Calculated properties

Si_3≡Si• near SiO₂ on Si₀.₇₅Ge₀.₂₅(001) strained to the Si lattice, 0.8 Å into the Si0.75Ge0.25 from interface 2, total charge 0, reaction: Si• + H2 → Si-H + H by HISS (remark: one path at one site in one model; the released atom ends up bonded, not free; an end point may not be fully relaxed; the same calculation in HSE06 missed its lab check) => energy change from the isolated neutral dangling bond and gaseous H₂ to the initial state 0.26 eV, ΔETS vs. DB⁰ + H₂(g) 1.43 eV, E(separated products) − E(separated reactants) 1.10 eV
ZrO₂ (polar orthorhombic Pca2₁) doped with Lu on 12.5% of the cation sublattice and charge-balanced by vacancies on 3.12% of O sites, stress-free, one quasi-random Zr28Lu4O62 cell, single domain, axis 1 the long one and 3 along the polarization as counted from fluorite by GGA-PBEsol (remark: not checked against measurements; uncertain, as one strain is very soft) => piezoelectric strain coefficient d31 3.0 pm/V, piezoelectric strain coefficient d32 -4.1 pm/V, piezoelectric strain coefficient d15 0.4 pm/V, piezoelectric strain coefficient d24 20.2 pm/V
monoclinic arsenic telluride, Ru at an interstitial site, with the pure elements as reservoirs by r2SCAN+rVV10 with HSE06 band edges (remark: a lower state may be missing; not checked against measurements) => defect formation energy with EF halfway between the VBM and CBM 0.69 eV, favored charge state for the Fermi level at the gap center 2 e
4H-SiC (P63mc), vacancy of Si next to interstitial H, 4H polytype, charge 0, spin 3/2, on the hexagonal site of Si, about C3v symmetry by HSE (remark: such values missed their lab check; a state with opposed spins is lower; not HSE06's ground state; not corrected for spin contamination) => DSS 1396 MHz, absolute value of the rhombic ZFS parameter E (spin-spin part) 0.00 MHz
clean Ru(0001), reaction Ru(chd)(CO)3 → Ru(chd)(CO)3* (between the inhibitors; Ru(chd)(CO)3 = tricarbonyl(1,3-cyclohexadiene)ruthenium) at a full inhibitor layer of butanal (bound by butanal → C4H7O* + ½ H2; 3.8 per nm²), less one molecule per cell,, 1.57 nm² cell by r2SCAN+rVV10 (remark: not checked against measurements; the inhibitors move aside, over an unknown barrier; the top may be a constrained point on the way into the layer) => energy of the transition state with respect to the separated reactants -0.22 eV, activation barrier from the adsorbed state 0.51 eV
amorphous InGaZnO4 of low density (5.53 g/cm³), H atom (neighbours Ga at 1.62 Å (which has 4 O), Zn at 2.02 Å (4 O); nearest O at 2.44 and 2.46 Å) at interstitial H (charge -1; as H on metal; nearest metals Ga at 1.6 Å, Zn at 2.0 Å, Ga at 2.6 Å, Zn at 3.1 Å and In at 3.2 Å) by HSE06 on r2SCAN geometries (remark: such values missed their lab check, which had only other elements; a learned potential made the glass; usually not the lowest form at this charge) => ²H QCC (C_Q) 0.054 MHz, ηQ 0.46
O3 adsorbed on Ir(111) by detailed balance with unit sticking on r2SCAN+rVV10//rev-vdW-DF2 (remark: the same calculation in rev-vdW-DF2 missed its lab check on binding energies; some starts fell apart, so it may be short-lived) => desorption rate constant at 200 °C, log10(k/s⁻¹) -15.6, desorption rate constant at 300 °C, log10(k/s⁻¹) -10.0, desorption rate constant at 400 °C, log10(k/s⁻¹) -6.2
gaseous AlH2(OH2), name: aquadihydridoaluminium by ωB97M-V without VV10//ωB97X-D3(BJ) (remark: not checked against measurements) => orientationally averaged static electronic polarizability 8.20 Å^3
tetragonal (P42/nmc) Hf0.5Zr0.5O2 with Zn on 3.12% of the cation sites and compensating vacancies on 1.56% of the O sites, clamped to the polar phase's (001) plane at 0% biaxial strain, in its own lowest orientation, one quasi-random Zr16Hf15ZnO63 cell by r2SCAN+rVV10 => effective coordination number of oxygen 3.2, mean bond length of oxygen atoms 2.132 angstrom
amorphous Al2O3 with 7.2 OH per nm², surface O atom (bonded to H and Al, and to Ga of the adsorbate; level with the adsorbate-free surface's top heavy atom) beside intact adsorbed GaCl3, coverage 0.90 per nm² by r2SCAN on r2SCAN+rVV10 geometries (remark: one small patch, and a learned potential made the glass; the surface is metastable, as it has a lower form; a bond of the surface opens) => ground-state QTAIM charge of O -1.41 e, Bader charge on O in the core-hole state, including the charge of the hole -0.86 e
zinc-blende Si₀.₅Ge₀.₅, complex of H at an interstitial site and a Si vacancy, an ordered alloy, charge -2, spin 1/2, about Cs symmetry, nucleus: Ge with 4 Si at 2.41 to 2.43 Å, 4.17 Å from the atom with the most spin, mean of 2 alike by HSE => Voronoi spin population of the atom 0.031 electrons, l = 0 projected spin population in the atom's PAW sphere 0.003 electrons, net p-electron spin within the atom's projector augmented-wave sphere 0.015 electrons, d-orbital spin population in the atom's PAW sphere 0.001 electrons
[Au(C₃H₄N₂)(H₂O)]⁺ in aqueous solution, linear, singlet, ligand bound by 1 ring N, protonated at ring N; ligand, in any protonation state: pyrazole by B3LYP-D4/C-PCM with no outer waters => O–H distance for the bond involving the most positive hydrogen atom 0.974 angstrom, zero-point energy (ZPE) 259.1 kJ/mol, coordination number of Au 2